Simulation summary

HBr-adsorbed a-InGaZnO4 (3.4 HBr/nm², initially bare surface), 1.16 nm² cell | r2SCAN+rVV10 (remark: a rebuilt layer, which a real surface needn't reach; one patch of a glass that a learned potential made) | N_broken (back bonds, per cell): 4